[r²SCAN+rVV10] normal Si–O bond close to the interface of HfO2/SiO2 on Si(110), 1.0 Å into the amorphous SiO2 from interface 1, the upper (110) face of Si against SiO2, total charge 0, reaction: among the atoms of Si-O + H2O, a step that breaks O-H and forms O-H, O-Hf and Si-O (remark: one path at one site in one model; a more direct path may be much lower; may include a change elsewhere in the stack; not checked against measurements): relative energy of the transition state (zero: separated neutral site and H2O gas molecule) = 0.65 eV